DFT results

When CAN-type BPO4 at 300 K and 2.5 bar (CF4 alone) is calculated with our DFT code (r2SCAN-D4), the heat of adsorption is 36.7 kJ/mol. We ran VASP (rev-vdW-DF2) on SiGeO4 with the STF topology at 320 K and 4 bar (100% Cl2) and found that its heat of adsorption is 32.6 kJ/mol and its barrier through the crystal is 1.96 RT. We ran VASP (PBE-TS) on LAU-type GaPO4 at 380 K and 3 bar (Cl2 alone) and found that its heat of adsorption is 47.5 kJ/mol and its barrier through the crystal is 4.12 RT. We ran VASP (rev-vdW-DF2) on CFI (SiO2) at 0.7 bar and 310 K (unary Xe adsorption) and found that its heat of adsorption is 23.1 kJ/mol and its barrier through the crystal is 0.999 RT.